Computed values

Calculations on the O-Mg pair (O_As–Mg_Ga) in zinc-blende GaAs (charge 0, Cs symmetry, local vibrational mode: the 4th highest of 4) with r2SCAN (remark: may lie within the host's longitudinal optical band) yield a lesser of the fractional contributions to the mode kinetic energy from the 2 Ga neighbours 1.97 Å away from the O of the defect of 0.03 and an angle of the mode eigenvector to a ⟨111⟩ axis at the defect's magnesium atom of 26 degrees.
Calculations on the Mo-Al pair (Mo_In–Al_In) in cubic In2O3 (charge +3, C1 symmetry, local vibrational mode: the 2nd highest of 3 found about its light atoms, mostly of atoms other than the defect's Al, in a phonon gap) with r2SCAN (remark: the structure may be metastable in r2SCAN; further local modes may be missing) yield a modal KE fraction (O neighbour, 1.96 Å from defect Al) of 0.13, a modal KE fraction (O neighbour, 1.86 Å from defect Al) of 0.07, a KE(defect Al)/KE(mode) of 0.07, a fraction of the mode's kinetic energy on a nearby O atom of 0.05, a fraction of the mode's kinetic energy on a nearby Mo atom of 0.04 and a modal KE fraction (O neighbour, 1.94 Å from defect Al) of 0.03.
With r2SCAN, we obtain for the N-Be pair (N_P–Be_In) in zinc-blende InP (space group F-43m) (charge +2, Cs symmetry, local vibrational mode: the 8th highest of 9 found about its light atoms, in a phonon gap) a lesser of the fractional contributions to the mode kinetic energy from the 2 P neighbours 2.16 Å away from the Be of the defect of 0.05.